We ran r2SCAN on an O atom (bonded to 3 In; 3.17 Å from the defect) at an O vacancy holding two H (charge +2; as one H on metal and a hydroxyl; the missing O was bonded to 2 In and 1 Ga; nearest metals Ga at 1.8 Å, In at 2.1 Å, In at 3.0 Å, Ga at 3.7 Å and Ga at 3.7 Å) in am-InGaZnO4 (remark: not checked against measurements; a learned potential made the glass; without the cell's charged background, about 0.2 eV higher per unit of positive charge; with the core hole its sign may differ) and found that its O 1s binding energy shift in the initial-state approximation, relative to the O mean in the pristine film is -0.47 eV and its O 1s binding energy shift in the initial-state approximation, relative to the same atom without the defect is 0.05 eV.
We ran r2SCAN on an O atom (bonded to 4 In; 3.42 Å from the defect) at interstitial H (charge -1; as a hydroxyl; nearest metals In at 2.6 Å, In at 2.7 Å, In at 3.0 Å, Zn at 3.0 Å and In at 3.2 Å) in In-Ga-Zn oxide (amorphous, 4:2:3 metal atomic ratio) (remark: not checked against measurements; a learned potential made the glass; metals trap two of the electrons, and in HSE06 such forms are almost never as stable as charge +1; without the cell's charged background, about 0.2 eV higher per unit of positive charge; with the core hole its sign may differ) and found that its O 1s binding energy shift in the initial-state approximation, relative to the O mean in the pristine film is -0.30 eV and its O 1s binding energy shift in the initial-state approximation, relative to the same atom without the defect is 0.14 eV.
When an O atom (bonded to 1 In and 2 Ga; 3.72 Å from the defect) at an O vacancy holding one H (charge +1; as H on metal; the missing O was bonded to 1 In and 2 Ga; nearest metals Ga at 1.9 Å, In at 2.0 Å, Ga at 2.9 Å, In at 3.1 Å and Zn at 3.3 Å) in In-Ga-Zn oxide (amorphous, 1:2:1 metal atomic ratio) is calculated with r2SCAN (remark: not checked against measurements; a learned potential made the glass; includes a lasting rearrangement of the glass; without the cell's charged background, about 0.2 eV higher per unit of positive charge; with the core hole its sign may differ), the O 1s binding energy shift in the initial-state approximation, relative to the O mean in the pristine film is 0.28 eV and the O 1s binding energy shift in the initial-state approximation, relative to the same atom without the defect is -0.28 eV.
When an O atom (bonded to 1 Ga and 2 Zn; 2.07 Å from the defect) at interstitial H (charge +1; as a hydroxyl; nearest metals Zn at 2.5 Å, Zn at 2.5 Å, In at 2.6 Å, Zn at 2.7 Å and In at 2.7 Å) in amorphous In-Ga-Zn oxide (In:Ga:Zn = 1:1:4) is calculated with r2SCAN (remark: not checked against measurements; a learned potential made the glass; includes a lasting rearrangement of the glass; without the cell's charged background, about 0.2 eV higher per unit of positive charge; with the core hole its sign may differ), the O 1s binding energy shift in the initial-state approximation, relative to the O mean in the pristine film is -0.13 eV and the O 1s binding energy shift in the initial-state approximation, relative to the same atom without the defect is -0.01 eV.
We ran r2SCAN on an O atom (neighbours Zn at 2.16 Å (which has 4 O), Zn at 2.27 Å (4 O), In at 2.30 Å (5 O), In at 2.35 Å (6 O), In at 2.40 Å (6 O)) in amorphous In-Zn oxide (In:Zn = 1:1) (defect-free, quenched sample 4) (remark: not checked against measurements; a learned potential made the glass) and found that its O 1s binding energy shift in the initial-state approximation, relative to the O mean in the pristine film is 0.06 eV.
We ran r2SCAN on an O atom (bonded to 3 In and 2 Zn; to 2 In and 2 Zn without the defect; 2.74 Å from the defect) at an O vacancy holding one H (charge +1; as H on metal; the missing O was bonded to 1 In and 3 Zn; nearest metals Zn at 1.7 Å, In at 2.1 Å, Zn at 2.2 Å, Zn at 2.5 Å and Zn at 3.1 Å) in amorphous In-Zn-O with In:Zn = 1:3 (remark: not checked against measurements; a learned potential made the glass; without the cell's charged background, about 0.2 eV higher per unit of positive charge; with the core hole its sign may differ) and found that its O 1s binding energy shift in the initial-state approximation, relative to the O mean in the pristine film is 0.19 eV and its O 1s binding energy shift in the initial-state approximation, relative to the same atom without the defect is 0.30 eV.
When an O atom (bonded to 2 Ga and 1 Zn; 3.23 Å from the defect) at interstitial H (charge -1; as a hydroxyl; nearest metals Zn at 2.4 Å, Zn at 2.5 Å, Ga at 2.5 Å, Zn at 2.8 Å and In at 3.1 Å) in In-Ga-Zn oxide (amorphous, 1:3:2 metal atomic ratio) is calculated with r2SCAN (remark: not checked against measurements; a learned potential made the glass; metals trap two of the electrons, and in HSE06 such forms are almost never as stable as charge +1; includes a lasting rearrangement of the glass; without the cell's charged background, about 0.2 eV higher per unit of positive charge; with the core hole its sign may differ), the O 1s binding energy shift in the initial-state approximation, relative to the O mean in the pristine film is -0.34 eV and the O 1s binding energy shift in the initial-state approximation, relative to the same atom without the defect is -0.07 eV.
We ran r2SCAN on an O atom (bonded to 1 Ga and 3 Zn; 2.93 Å from the defect) at an O vacancy (charge +2; the missing O was bonded to 1 Ga and 2 Zn; nearest metals Zn at 2.3 Å, Zn at 2.6 Å, Zn at 2.7 Å, Zn at 2.7 Å and Ga at 3.1 Å) in amorphous Ga-Zn-O with Ga:Zn = 1:5 (remark: not checked against measurements; a learned potential made the glass; includes a lasting rearrangement of the glass; without the cell's charged background, about 0.2 eV higher per unit of positive charge; with the core hole its sign may differ) and found that its O 1s binding energy shift in the initial-state approximation, relative to the O mean in the pristine film is 0.42 eV and its O 1s binding energy shift in the initial-state approximation, relative to the same atom without the defect is -0.15 eV.
We ran r2SCAN on an O atom (bonded to 4 In; 3.77 Å from the defect) at interstitial H (charge +1; as a hydroxyl; nearest metals Ga at 2.5 Å, Zn at 2.6 Å, In at 2.7 Å, In at 2.9 Å and In at 3.1 Å) in In-Ga-Zn oxide (amorphous, 3:1:1 metal atomic ratio) (remark: not checked against measurements; a learned potential made the glass; without the cell's charged background, about 0.2 eV higher per unit of positive charge; with the core hole its sign may differ) and found that its O 1s binding energy shift in the initial-state approximation, relative to the O mean in the pristine film is 0.07 eV and its O 1s binding energy shift in the initial-state approximation, relative to the same atom without the defect is 0.04 eV.
When an O atom (bonded to 4 In; 3.11 Å from the defect) at an O vacancy holding two H (charge +2; as one H on metal and a hydroxyl; the missing O was bonded to 3 In; nearest metals In at 1.8 Å, In at 2.3 Å, In at 2.3 Å, In at 3.2 Å and In at 3.6 Å) in amorphous In-Ga-Zn oxide (In:Ga:Zn = 10:1:1) is calculated with r2SCAN (remark: not checked against measurements; a learned potential made the glass; without the cell's charged background, about 0.2 eV higher per unit of positive charge; with the core hole its sign may differ), the O 1s binding energy shift in the initial-state approximation, relative to the O mean in the pristine film is 0.31 eV and the O 1s binding energy shift in the initial-state approximation, relative to the same atom without the defect is 0.25 eV.
When an O atom (bonded to 3 Ga; 2.50 Å from the defect) at interstitial H (charge -1; as a hydroxyl; nearest metals Ga at 2.3 Å, Ga at 2.5 Å, Ga at 2.6 Å, Zn at 3.1 Å and Zn at 3.1 Å) in amorphous Ga-Zn-O with Ga:Zn = 1:2 is calculated with r2SCAN (remark: not checked against measurements; a learned potential made the glass; metals trap two of the electrons, and in HSE06 such forms are almost never as stable as charge +1; without the cell's charged background, about 0.2 eV higher per unit of positive charge; with the core hole its sign may differ), the O 1s binding energy shift in the initial-state approximation, relative to the O mean in the pristine film is -0.09 eV and the O 1s binding energy shift in the initial-state approximation, relative to the same atom without the defect is -0.18 eV.
We ran r2SCAN on an O atom (bonded to 2 Ga and 1 Zn; to 3 Ga and 1 Zn without the defect; 1.90 Å from the defect) at an O vacancy (charge 0; the missing O was bonded to 3 Ga; nearest metals Ga at 1.5 Å, Ga at 1.6 Å, Ga at 2.2 Å, Ga at 3.4 Å and Ga at 3.7 Å) in amorphous Ga-Zn-O with Ga:Zn = 5:1 (remark: not checked against measurements; a learned potential made the glass; with the core hole its sign may differ) and found that its O 1s binding energy shift in the initial-state approximation, relative to the O mean in the pristine film is -0.21 eV and its O 1s binding energy shift in the initial-state approximation, relative to the same atom without the defect is -0.11 eV.
We ran r2SCAN on an O atom (bonded to 2 In and 2 Zn; 3.54 Å from the defect) at interstitial H (charge -1; as H on metal; nearest metals Zn at 1.7 Å, Zn at 1.7 Å, Zn at 2.7 Å, In at 2.9 Å and Zn at 3.0 Å) in In-Ga-Zn oxide (amorphous, 1:1:2 metal atomic ratio) (remark: not checked against measurements; a learned potential made the glass; usually not the lowest form at this charge; without the cell's charged background, about 0.2 eV higher per unit of positive charge; with the core hole its sign may differ) and found that its O 1s binding energy shift in the initial-state approximation, relative to the O mean in the pristine film is -0.31 eV and its O 1s binding energy shift in the initial-state approximation, relative to the same atom without the defect is 0.22 eV.
We ran r2SCAN on an O atom (bonded to 3 In and 1 Ga; 2.59 Å from the defect) at an O vacancy holding two H (charge +2; as one H on metal and a hydroxyl; the missing O was bonded to 2 In and 1 Ga; nearest metals Ga at 1.9 Å, In at 2.3 Å, In at 2.3 Å, Ga at 3.6 Å and In at 3.7 Å) in amorphous In-Ga oxide (In:Ga = 1:1) (remark: not checked against measurements; a learned potential made the glass; without the cell's charged background, about 0.2 eV higher per unit of positive charge; with the core hole its sign may differ) and found that its O 1s binding energy shift in the initial-state approximation, relative to the O mean in the pristine film is 0.23 eV and its O 1s binding energy shift in the initial-state approximation, relative to the same atom without the defect is 0.22 eV.
When an O atom (bonded to 3 In and 1 Zn; 2.59 Å from the defect) at an O vacancy (charge 0; the missing O was bonded to 3 In; nearest metals In at 1.3 Å, In at 1.9 Å, In at 2.6 Å, In at 3.6 Å and Zn at 3.8 Å) in amorphous In-Ga-Zn oxide (In:Ga:Zn = 3:1:2) is calculated with r2SCAN (remark: not checked against measurements; a learned potential made the glass; with the core hole its sign may differ), the O 1s binding energy shift in the initial-state approximation, relative to the O mean in the pristine film is 0.03 eV and the O 1s binding energy shift in the initial-state approximation, relative to the same atom without the defect is 0.30 eV.
We ran r2SCAN on an O atom (bonded to 1 In, 1 Ga and 1 Zn; 2.94 Å from the defect) at an O vacancy (charge 0; the missing O was bonded to 2 In and 2 Zn; nearest metals Zn at 1.6 Å, In at 1.9 Å, In at 2.2 Å, Zn at 2.4 Å and In at 3.5 Å) in In-Ga-Zn oxide (amorphous, 2:1:1 metal atomic ratio) (remark: not checked against measurements; a learned potential made the glass; with the core hole its sign may differ) and found that its O 1s binding energy shift in the initial-state approximation, relative to the O mean in the pristine film is -0.14 eV and its O 1s binding energy shift in the initial-state approximation, relative to the same atom without the defect is 0.24 eV.
We ran r2SCAN on an O atom (bonded to 3 In; 3.75 Å from the defect) at interstitial H (charge -1; as H on metal; nearest metals In at 1.9 Å, In at 2.0 Å, In at 2.8 Å, In at 2.8 Å and In at 3.1 Å) in am-In2O3 (remark: not checked against measurements; a learned potential made the glass; usually not the lowest form at this charge; includes a lasting rearrangement of the glass; without the cell's charged background, about 0.2 eV higher per unit of positive charge; with the core hole its sign may differ) and found that its O 1s binding energy shift in the initial-state approximation, relative to the O mean in the pristine film is -0.17 eV and its O 1s binding energy shift in the initial-state approximation, relative to the same atom without the defect is -0.11 eV.
When an O atom (bonded to 2 Ga and 1 Zn; 3.94 Å from the defect) at an O vacancy (charge 0; the missing O was bonded to 2 Ga and 1 Zn; nearest metals Ga at 1.5 Å, Ga at 1.7 Å, Zn at 2.2 Å, Ga at 3.2 Å and Ga at 3.3 Å) in amorphous Ga-Zn oxide (Ga:Zn = 2:1) is calculated with r2SCAN (remark: not checked against measurements; a learned potential made the glass; with the core hole its sign may differ), the O 1s binding energy shift in the initial-state approximation, relative to the O mean in the pristine film is 0.00 eV and the O 1s binding energy shift in the initial-state approximation, relative to the same atom without the defect is 0.04 eV.
We ran r2SCAN on an O atom (bonded to 3 In and 1 Ga; 3.12 Å from the defect) at an O vacancy holding one H (charge -1; as H on metal; the missing O was bonded to 3 In and 1 Zn; nearest metals Ga at 1.7 Å, In at 1.7 Å, In at 2.5 Å, In at 2.9 Å and Zn at 3.2 Å) in In-Ga-Zn oxide (amorphous, 4:1:1 metal atomic ratio) (remark: not checked against measurements; a learned potential made the glass; metals trap two of the electrons, and in HSE06 such forms are almost never as stable as charge +1; without the cell's charged background, about 0.2 eV higher per unit of positive charge; with the core hole its sign may differ) and found that its O 1s binding energy shift in the initial-state approximation, relative to the O mean in the pristine film is 0.19 eV and its O 1s binding energy shift in the initial-state approximation, relative to the same atom without the defect is 0.05 eV.
When an O atom (bonded to 2 In and 2 Zn; 2.85 Å from the defect) at interstitial H (charge +1; as a hydroxyl; nearest metals In at 2.3 Å, Zn at 2.5 Å, In at 2.6 Å, Zn at 3.0 Å and In at 3.1 Å) in In-Ga-Zn oxide (amorphous, 2:1:3 metal atomic ratio) is calculated with r2SCAN (remark: not checked against measurements; a learned potential made the glass; without the cell's charged background, about 0.2 eV higher per unit of positive charge; with the core hole its sign may differ), the O 1s binding energy shift in the initial-state approximation, relative to the O mean in the pristine film is 0.25 eV and the O 1s binding energy shift in the initial-state approximation, relative to the same atom without the defect is 0.17 eV.
When an O atom (bonded to 4 In; 2.54 Å from the defect) at an O vacancy holding two H (charge +2; as one H on metal and a hydroxyl; the missing O was bonded to 3 In and 1 Zn; nearest metals In at 2.0 Å, In at 2.5 Å, In at 2.6 Å, Zn at 2.6 Å and In at 3.6 Å) in In-Ga-Zn oxide (amorphous, 5:1:3 metal atomic ratio) is calculated with r2SCAN (remark: not checked against measurements; a learned potential made the glass; without the cell's charged background, about 0.2 eV higher per unit of positive charge; with the core hole its sign may differ), the O 1s binding energy shift in the initial-state approximation, relative to the O mean in the pristine film is 0.12 eV and the O 1s binding energy shift in the initial-state approximation, relative to the same atom without the defect is 0.06 eV.
When an O atom (bonded to 2 In and 1 Ga; 2.76 Å from the defect) at an O vacancy (charge 0; the missing O was bonded to 2 In and 1 Ga; nearest metals In at 1.5 Å, In at 1.8 Å, Ga at 1.9 Å, Ga at 3.5 Å and In at 3.6 Å) in amorphous In-Ga-O with In:Ga = 2:1 is calculated with r2SCAN (remark: not checked against measurements; a learned potential made the glass; with the core hole its sign may differ), the O 1s binding energy shift in the initial-state approximation, relative to the O mean in the pristine film is -0.85 eV and the O 1s binding energy shift in the initial-state approximation, relative to the same atom without the defect is -0.22 eV.
We ran r2SCAN on an O atom (bonded to 2 In and 2 Zn; 3.04 Å from the defect) at an O vacancy (charge 0; the missing O was bonded to 3 In; nearest metals In at 1.3 Å, In at 2.2 Å, In at 3.0 Å, Zn at 3.3 Å and In at 3.3 Å) in amorphous In-Ga-Zn oxide (In:Ga:Zn = 5:1:6) (remark: not checked against measurements; a learned potential made the glass; includes a lasting rearrangement of the glass; with the core hole its sign may differ) and found that its O 1s binding energy shift in the initial-state approximation, relative to the O mean in the pristine film is 0.02 eV and its O 1s binding energy shift in the initial-state approximation, relative to the same atom without the defect is 0.01 eV.
When an O atom (bonded to 4 In; 3.47 Å from the defect) at an O vacancy (charge +2; the missing O was bonded to 3 In and 1 Ga; nearest metals In at 2.2 Å, Ga at 2.3 Å, In at 2.3 Å, In at 2.8 Å and Ga at 3.1 Å) in amorphous In-Ga oxide (In:Ga = 3:1) is calculated with r2SCAN (remark: not checked against measurements; a learned potential made the glass; without the cell's charged background, about 0.2 eV higher per unit of positive charge; with the core hole its sign may differ), the O 1s binding energy shift in the initial-state approximation, relative to the O mean in the pristine film is -0.21 eV and the O 1s binding energy shift in the initial-state approximation, relative to the same atom without the defect is 0.16 eV.